First-principles data

crystal; system; theory; remark; thermochemical threshold energy at 0 K [eV]
e + PbH₄ → H + PbH₃+ + 2e (dissociative ionization, gas phase); -; B2GP-PLYP-D3(BJ)//ωB97X-D3(BJ); not checked against measurements; 10.17
gas-phase ion-pair formation e⁻ + SiH2(NMe2)2 → SiH(NMe2)2⁺ + H⁻ + e⁻; -; CCSD(T)//ωB97X-D3(BJ); not checked against measurements; 8.58
the gas-phase dissociative electron attachment e⁻ + BN → N + B⁻; parent molecule: boron mononitride; B2GP-PLYP-D3(BJ)//ωB97X-D3(BJ); not checked against measurements; 4.26
the gas-phase dissociative ionization e⁻ + CH2OMe → CH3OCH⁺ + H + 2 e⁻; parent molecule: methoxymethyl radical; r²SCAN-D4//ωB97X-D3(BJ); not checked against measurements; 11.68
IrF₂⁻ + F dissociation channel of electron attachment to an isolated IrF₃ molecule; -; B2GP-PLYP-D3(BJ)//ωB97X-D3(BJ); not checked against measurements; 0.32
ion-pair production in the gas phase (e + SiCl₂(SH) → SiCl(SH)⁺ + Cl⁻ + e); -; r²SCAN-D4//ωB97X-D3(BJ); not checked against measurements; 8.35
ion-pair production in the gas phase (e + VOF₂ → VOF⁺ + F⁻ + e); -; PBE0-D3(BJ)//ωB97X-D3(BJ); not checked against measurements; 11.08
gas-phase dissociative electron attachment e⁻ + AlCl3(NCMe) → AlCl2(NCMe)⁻ (as loosely held pieces) + Cl; NCMe: acetonitrile; r²SCAN-D4//ωB97X-D3(BJ); not checked against measurements; 3.55